Crystal; Functional; Shortest interfacial Nb–Si bond, adsorbate Nb to surface Si [Å]; Shortest Nb(adsorbate)–Nb(surface) bond length [Å]; Shortest interfacial C–Si bond, adsorbate C to surface Si [Å]; d_max(C-H) within the adsorbate [Å]; Length of the Nb–N bond in the adsorbed state [Å]; d_max(C-N) within the adsorbate [Å]
Nb(CH3NCH2) surface species on a NbSi2(10-12) slab with silicon termination; rev-vdW-DF2; 2.58; 3.05; 1.95; 1.11; 2.00; 1.47